Simulation summary

crystal	space group	functional	result
HfGe(BO3)2	R-3	r2SCAN shifted to the HSE06 gap	direct-transition absorption onset at α = 1 × 10⁴ cm⁻¹ 5.05 eV; calculated energy difference ΔE (absorption onset minus band gap) 0.09 eV; direct-transition absorption onset at α = 10 × 10⁴ cm⁻¹ 5.12 eV; direct absorption coefficient at 589 nm 0.00 per μm; ideal solar conversion efficiency of a 0.5 micron thick PV cell without phonon-assisted absorption 0.0 %
Zn4PtRhGe2	P-6m2	r²SCAN	volume per atom 15.5 Å3/atom
Fe2Mo Laves phase	P6_3/mmc	r²SCAN	C11 350 GPa; C12 129 GPa; C13 126 GPa; C33 361 GPa; C44 99.4 GPa
Ir2BaAsP	I4mm	r²SCAN	number of electrons in occupied 4p states per As atom 3.8; band center ε_4p − EF of occupied As states -4.71 eV; number of electrons in occupied 3p states per P atom 3.7; band center ε_3p − EF of occupied P states -5.14 eV
In4Au3AgLa2	P-4m2	r²SCAN	Fermi-level density of states g(EF) in the presence of SOC 0.53 per eV per atom
Cr2ReO6	P42/mnm	r2SCAN+U	effective mass of electrons 1.20 mₑ
Cs2SiAs2	Ibam	r2SCAN+rVV10	first-order pressure coefficient of the electronic gap -20.6 meV/GPa; calculated V(dE_g/dV) 0.41 eV; calculated volume deformation potential of the minimum direct band gap 1.72 eV; bulk modulus 20.1 GPa
Bi2O9S2	P-1	r²SCAN	effective mass of electrons 2.90 mₑ
Y3Mg3Pd2Ga	P-62m	r²SCAN	wavelength of the dip in reflectivity 420 nm; reflectance at the dip 50 %
Pd5Ni2Mo	Pbam	r²SCAN	average Bader volume of Mo 13.0 Å3; average Bader volume of Ni 11.3 Å3; average Bader volume of Pd 15.1 Å3
RhCrO4	I4_1md	HSE	calculated Eg 0.00 eV
Rh2TiHfLi2Ge2	P-4m2	HSE	calculated Eg 1.86 eV
NaBaZrF7	Pnma	r2SCAN shifted to the HSE06 gap	direct-transition absorption onset at α = 1 × 10⁴ cm⁻¹ 8.71 eV; calculated energy difference ΔE (absorption onset minus band gap) 0.14 eV; direct-transition absorption onset at α = 10 × 10⁴ cm⁻¹ 9.39 eV; direct absorption coefficient at 589 nm 0.00 per μm; ideal solar conversion efficiency of a 0.5 micron thick PV cell without phonon-assisted absorption 0.0 %
Al8Ir2Ti	Immm	r²SCAN	plasma energy ħω_p 3.32 eV; r.m.s. Fermi speed 4.96 ×10⁵ m/s; product of resistivity and mean free path 24.0 ×10⁻¹⁶ Ω m²; lowest Drude plasma frequency 2.15 eV; largest principal plasma frequency 4.89 eV; ρ0λ along the best axis 12.2 ×10⁻¹⁶ Ω m²
AlZn2Ni5	I4/mmm	r²SCAN	C11 276 GPa; C12 107 GPa; C13 174 GPa; C33 208 GPa; C44 133 GPa; C66 82.1 GPa
RuFeSc	Imma	r²SCAN	number of electrons in occupied 3d states per Sc atom 1.9; band center ε_3d − EF of occupied Sc states -1.92 eV; number of electrons in occupied 3d states per Fe atom 6.7; band center ε_3d − EF of occupied Fe states -2.74 eV; number of electrons in occupied 4d states per Ru atom 7.4; band center ε_4d − EF of occupied Ru states -2.64 eV
Sn2SrRa3O6	P-3m1	r²SCAN	ab-plane effective electron mass 0.49 mₑ; me* along c 1.9 mₑ
Pt2Pd3Ba8	C2/m	r²SCAN	resistivity–mean free path product along the worst axis 61.3 ×10⁻¹⁶ Ω m²
Pu2PaNa3S6	C2/m	r²SCAN	ΔHf -1.88 eV per atom
CeK3F8	Pm-3m	r²SCAN	reflectance at 450 nm 4 %; reflectance at 550 nm 3 %; reflectance at 633 nm 6 %; reflectance at 650 nm 5 %
CrSc2SbO8	Cmmm	r2SCAN+U	energy above hull (E_hull) 99 meV per atom; mass per unit volume 4.82 g/cm³; ΔEf with SOC -2.580 eV per atom
cubic Na3SbSe4	I-43m	r2SCAN+rVV10	effective mass of electrons 0.59 mₑ
Rh4FeTi5	P4/mmm	r²SCAN	avg. Bader charge (Ti) 1.39 e; avg. Bader charge (Fe) -1.21 e; avg. Bader charge (Rh) -1.44 e
CuFrS3	C2/c	r2SCAN+rVV10	hole mass 6° off the c-axis 0.76 mₑ; hole mass 6° off the bc-plane normal 1.1 mₑ; effective hole mass parallel to b 5.2 mₑ